{"compound": "K2OsO2Cl4", "space_group": "I4/mmm", "method": "DFT-r2SCAN", "m_n* parallel to the (001) plane [mₑ]": 10, "m_e* along c [mₑ]": 8.1}